Calculated properties

Calculations on Cl_O–Si_Al in alpha-Al2O3 (charge +1, spin 1/2, about C1 symmetry, nucleus: Cl with 3 Al at 2.12 to 2.23 Å and 1 Si at 2.38 Å, part of the defect, 2.38 Å from the atom with the most spin) with DD-PBE0 on HSE06 geometries (remark: this charge is never the stable one; the sign means little, as η is near 1) yield a CQ(³⁵Cl) of 14.1 MHz. Calculations on Cl_O–V_O in m-ZrO2 (charge 0, spin 1/2, on the O site with 3 Zr at a mean 2.09 Å and the O site with 3 Zr at a mean 2.09 Å, about C1 symmetry, nucleus: Cl with 4 Zr at 2.42 to 3.11 Å and 2 O at 2.69 to 2.71 Å, part of the defect, 2.42 Å from the atom with the most spin) with HSE yield a CQ(³⁵Cl) of 11.1 MHz, a η_EFG of 0.53, an atomic spin population (Voronoi partitioning) of 0.034 electrons and a d-orbital spin population in the atom's PAW sphere of 0.008 electrons. With DD-PBE0 on HSE06 geometries, we obtain for Cl_C–Si_C in 4H-SiC (P63mc) (4H polytype, charge +2, spin 1/2, on the hexagonal site of C and the quasi-cubic site of C, about Cs symmetry, nucleus: Cl with 4 Si at 2.23 to 2.54 Å, part of the defect, 2.54 Å from the atom with the most spin) a CQ(³⁵Cl) of 9.62 MHz and an atomic spin population (Voronoi partitioning) of 0.020 electrons.